1. TaBiSr2O6 (space group #12), constrained to the Ba2BiTaO6 lattice: HSE06@PBE theoretical energy band gap 3.66 eV